Calculated properties

Within DFT (r2SCAN), Co at the Σ11 (332)[1-10] symmetric tilt grain boundary in fcc Cu (0.83 solute atoms per nm²) (remark: this method missed its lab check; the solute's site lies off the boundary plane) is found to have a min. E_seg, E(most stable segregation site) − E(most stable site in bulk Cu) of 0.00 eV.